At the derived from HSE06, and from the study of self-trapping (r²SCAN, with the carrier's self-interaction removed), with any spin-orbit correction level, Ce7Na12O21 [P1, triclinic] shows a theoretical energy gap, corrected for any spin-orbit coupling, minus the depth of the self-trapped hole (STH) state measured from the VBM of 1.33 eV.

According to r²SCAN+U, CuGe7O32V8 [Cm, monoclinic] has a bulk modulus K of 232 GPa.

At the DFT (r2SCAN) level, Ba16O40OsTiW6 [P1, triclinic] shows a volume of 15 Å³ per atom.

At the r²SCAN+D4 level, GeSe2 [P-3m1, trigonal] shows a mass density of 5.51 g/cc and an electronic density of states at the Fermi level N(EF) of 0.058 per eV per atom. Experimentally, GeSe2 (amorphous) has a density of 4.22 g/cm³.

At the DFT (r2SCAN) level, the Ge2HfO9Sr3 (10-10) surface [P-3m1, trigonal] shows an ionization potential (IP) of 6.7 eV.

According to DFT (r2SCAN), Co3Ir2Pt [P3m1, trigonal] has a volume of 13 Å³ per atom.

At the r²SCAN+rVV10 level, P3S9Zr8 [R-3m, rhombohedral] shows a ΔEf of -1.7 eV per atom.

At the r²SCAN+rVV10 level, Mg2Sc4SeTe7 [R3m, rhombohedral] (without spin polarization) shows a volume of 30 Å³ per atom.

At the DFT (r2SCAN) level, BCdPd3 [Pm-3m, cubic] shows a theoretical band gap of 0.0 eV.

According to r²SCAN+rVV10, Cd9Hg9S16Te4Zn2 [P-4, tetragonal] has a volume of 26 Å³ per atom.

At the DFT (r2SCAN) level, the BNb11Si11Ta (120) surface [Amm2, orthorhombic] shows a surface energy per unit area of 1.8 J m⁻².

At the DFT (r2SCAN) level, AlCa2Rh2 [Immm, orthorhombic] shows a mass density of 5.10 g/cc, a decomposition energy ΔEd (compound minus competing phases) of 4 meV/atom, a cohesive energy per atom of 4.40 eV per atom and an electronic density of states at the Fermi level N(EF) of 0.42 per eV per atom.

At the DFT (r2SCAN) level, a neutral Ir vacancy in Ir19Al17Si25 [Cm] (Ir-rich) shows a formation energy E_f of 0.5 eV.

According to r²SCAN+rVV10, La4Pb8S22V5 [P-1, triclinic] has a mass density of 5.98 g/cc, a decomposition energy ΔEd (compound minus competing phases) of 2 meV/atom and a cohesive energy per atom of 4.78 eV per atom.

At the r²SCAN+rVV10 level, LiIn2GaAs2Te2 [P-4m2] shows a shear modulus of elasticity of 18 GPa and a Young's modulus of 48 GPa.

According to DFT (r2SCAN), He_i in KLa2NaO8TiV [P4mm, tetragonal] has a binding energy of a single interstitial He atom of -0.39 eV, a volume change on inserting one He atom of 6.4 Å3 and a total magnetic moment of the cell with one extra He atom relative to the pristine cell of 0.00 Bohr magnetons.

According to DFT (r2SCAN), Ga2OSrZr2 [Pmmn, orthorhombic] has a volume of 19 Å³ per atom.

At the DFT (r2SCAN) level, YScCu2Zn2P4 [P3m1] shows a theoretical minimum direct band gap of 0.72 eV and a theoretical band gap with SOC of 0.10 eV.

At the r²SCAN+rVV10 level, Mg5In6O8(PO4)4 [C2/m] shows a volume of 11 Å³ per atom.

At the r²SCAN+U level, O13Si4V4 [P-1, triclinic] shows a largest site-resolved magnetic moment of 2.21 Bohr magnetons, a Js of 0.00 T and an energy gain of the FM state over the most stable alternative spin configuration of -10 meV per magnetic atom.

According to hybrid DFT (HSE06), Ca3MgS4 [Cmmm, orthorhombic] has a theoretical minimum direct band gap of 3.56 eV.

At the DFT (r2SCAN) level, Al6Be2Os3Sc [P6/mmm, hexagonal] shows a net magnetic moment μ of 0.0 μ_B/atom.

According to DFT (r2SCAN), CuIr2O6 [Cmmm] has a shear modulus of elasticity of 89 GPa and a Young's modulus of 237 GPa.

According to r²SCAN+rVV10, RbKTl2Te4 [I422] has a shear modulus of elasticity of 12 GPa and a Young's modulus of 30 GPa.

According to DFT (r2SCAN), the (10-11) surface of BeMoN2 [P63mc] (remark: may be polar) has a surface energy per unit area of 2.6 J m⁻².

According to r²SCAN+rVV10, InIrRb2S2Te2 [R-3m, rhombohedral] has a net magnetic moment μ of 0.0 μ_B/atom.

At the DFT (r2SCAN) level, the BaBi2O6 (0001) surface [P-31m, trigonal] (remark: perhaps lowered by a distortion) shows a surface energy per unit area of 1.5 J m⁻².

According to DFT (r2SCAN), cubic CaMn7O12 has a ΔEf of -2.2 eV per atom.

At the r²SCAN+U level, CrF6K2Li [Fm-3m, cubic] shows a volume of 13 Å³ per atom.

According to r²SCAN+rVV10, the (0001) surface of Ba2MnPt2 [P-3m1] has a surface energy per unit area of 0.3 J m⁻².

At the r²SCAN+rVV10 level, the B3 MgTe (100) surface shows a surface energy per unit area of 0.6 J m⁻².

At the r²SCAN+rVV10 level, AlIn2Sb3 [P42/mnm, tetragonal] shows a ΔEf of -0.1 eV per atom.